Simulation summary

Zr2PdZn (I4/mmm, tetragonal) by r²SCAN -> width of hyperbolic range 0.00 eV, mean interband ε2 from 800 to 2500 nm 38
Ba2AuIn (P4/mmm, tetragonal) by r²SCAN -> width of hyperbolic range 0.00 eV, mean interband ε2 from 800 to 2500 nm 34